First-principles data

## ordered In0.5Al0.5P0.5As0.5 (Cm, no. 8), (010)-oriented surface, 8.2 Å slab
WC results
E_vac − E_VBM: 5.26 eV

## double perovskite PtZnLa2O6
MACE-MPA-0+D3(BJ) (machine-learned potential) results
lowest Γ-point phonon frequency excluding acoustic modes (imaginary reported as negative): 70.10 cm-1

## AgCoY2 (P4/mmm, no. 123), point defect Ni_Co, substituted fraction x = 1/8
DFT (PBEsol) results
lattice constant a: 3.363 angstrom
lattice parameter c: 7.235 angstrom
⟨d_NN⟩ (dopant site, 8-fold coordination): 2.887 angstrom
relative variation of the volume per atom: 0.001 %

## InPt5Ge (P4/mmm, no. 123), point defect Ag_Pt (12-fold site), substituted fraction x = 1/20
r2SCAN meta-GGA results
lattice constant a: 4.010 angstrom
lattice parameter c: 7.137 angstrom
⟨d_NN⟩ (dopant site, 12-fold coordination): 2.866 angstrom
relative variation of the volume per atom: 0.306 %

## Al3Ru6TaTi2 (P-3m1, no. 164)
r2SCAN meta-GGA results
formation enthalpy: -0.84 eV atom⁻¹

## Tl4InI5, (010) film, about 10 Å thick, with Na for the outermost In
r2SCAN meta-GGA results
E_vac − E_VBM: 5.10 eV

## ordered Cd0.5Hg0.5Te (Pmn21, no. 31)
WC results
cell volume per atom: 36.7 Å3/atom

## TaCuAg2Te4 (P-42m, no. 111)
DFT-LDA results
cell volume per atom: 27.6 Å3/atom

## Ga6Te3SeS2 (Cm)
rVV10 results
cell volume per atom: 28.0 Å3/atom

## AgRbI2 (I-4m2, no. 119), neutral point defect Vac_Ag, 36-atom cell, μ_i = μ_i(pure element)
HSE06 hybrid DFT results
remark: doubtful: it includes the strain energy of another functional's geometry
formation enthalpy: 1.82 eV

## Pd4La3Ca3 (C2, no. 5), point defect Li_Pd (site 1 of 3), substituted fraction x = 1/12
HSE06 hybrid DFT results
remark: doubtful: it includes the strain energy of another functional's geometry
energy of substitution: 2.08 eV

## half-Heusler RuZrSb, point defect Ge_Sb, substituted fraction x = 1/8
r2SCAN+SOC results
mean density of states in a window of roughly ±0.4 eV centred on E_F: 1.086 states/eV per atom

## Ni2HfSi2 (P4/nmm, no. 129), (100)-oriented surface, 5.5 Å slab
DFT-LDA results
mean density of states in a window of roughly ±0.2 eV centred on E_F: 0.655 states/eV per atom

## rock salt indium nitride, point defect Pt_In, substituted fraction x = 1/16
HSE06 hybrid DFT results
remark: doubtful: a missing or small moment may come from starting with too little spin, or none
calculated maximum gap around the Fermi energy: 0.689 eV
calculated E_LUMO − E_HOMO: 0.000 eV
lab value: undoped InN (P63mc): band gap 0.7 eV (300 K, direct)

## LiCl (P42/mnm), (110) surface, 11.6 Å film
r2SCAN meta-GGA results
E_vac − E_CBM: 1.46 eV

## SrBaSi (Pnma, no. 62)
WC results
remark: doubtful: the k-points may have missed a band edge, or a crossing of bands
calculated E_LUMO − E_HOMO: 0.113 eV